Calculated properties

compound  symmetry  theory  result
K2ClI  #12  LDA  theoretical energy gap 3.8 eV
TiHfN2  #164  PBE  heat of formation -1.4 eV/atom